Simulation summary

PET-OMAD-S (machine-learned potential) run on trigonal Pt₃Ag₂Cu [P-3m1] finished: volume = 14.9 Å³ per atom
mBEEF run on orthorhombic Sc₂HfN₂ [Immm] finished: volume = 13.9 Å³ per atom